Simulation summary

## NbW<sub>2</sub>(100) slab (Cmmm), 9.5 Å film
r²SCAN+SOC results
remark: doubtful: it includes the strain energy of another functional's geometry
surface energy: 3.80 J/m²